Simulation summary

C (Fd$\bar{3}$m), substitutional platinum, charge -1, spin 3/2, about Td symmetry, nucleus: Pt with 4 C at 1.88 Å, part of the defect and with the most spin
functional: HSE06
remark: transition-metal guests' couplings missed their lab check; much of the isotropic part may be the PAW potential's error; the orbital term is left out, and may be large
¹⁹⁵Pt principal hyperfine coupling constant (smallest in magnitude): -631 MHz
¹⁹⁵Pt hyperfine A-tensor eigenvalue of intermediate magnitude: -631 MHz
platinum-195 hyperfine interaction principal value of largest magnitude: -631 MHz
core-polarization term of ¹⁹⁵Pt A$_{iso}$: -338 MHz